{"compound": "Sr5In5Sn", "space_group": "P-6m2, no. 187", "method": "DFT-r2SCAN", "volume [Å³ per atom]": 33}